Computed values

Task: estimate the PBEsol result for Au4CoCuNi2 (space group P4mm, No. 99).
Answer: net spin moment 0.27 μB per atom

Task: estimate the LDA result for PbTe (space group P63/mmc, No. 194) (uniaxial strain ε = +1% along [0001]).
Answer: ΔE vs. the undeformed cell 0.557 meV per atom and uniaxial normal stress (compression negative) 0.517 GPa

Task: estimate the SevenNet-l3i5 (machine-learned potential) result for GeSi5V3 (space group I4mm, No. 107).
Answer: softest optical mode frequency at q = 0 (negative if unstable) 105.9 cm^-1

Task: estimate the HISS result for Co2Cu2Ni3 (space group Cm, No. 8).
Answer: net spin moment 0.95 μB per atom

Q: What does vdW-DF3-opt1 give for BiP2SbTe6 (space group Cm, No. 8) (-4.5% (100) biaxial strain)?
A: The average volume per atom is 28.5 Å³ per atom.

Q: What does RPA@r²SCAN give for O5Sc2Sr2 (space group P4/mmm, No. 123)?
A: The formation enthalpy is -3.42 eV per atom.

Q: What does MACE-MPA-0 (machine-learned potential) give for Bi2SbTi3 (space group Cmcm, No. 63) (remark: without LO-TO splitting)?
A: The highest phonon wavenumber at q = 0 (without LO–TO splitting) is 205 cm^-1.

Task: estimate the PBEsol result for GeHfNSc6 (space group F-43m, No. 216).
Answer: formation enthalpy -0.58 eV per atom